Simulation summary

## Bi at the Σ9 (111)/(-1-15)[1-10] asymmetric tilt grain boundary in fcc Cu, one solute atom per 1.00 nm²
DFT-r2SCAN results
remark: this method missed its lab check
segregation energy from a substitutional site in bulk Cu (negative if bound) (most stable site): -1.01 eV